crystal	symmetry	system	theory	surface energy of the lowest termination of (100) at the Ge-rich limit [J/m²]	work function of the lowest termination of (100) at the Ge-rich limit [eV]
Y2Ge	P-62m	face: (1 0 0), rich: Ge	r2SCAN	1.08	3.03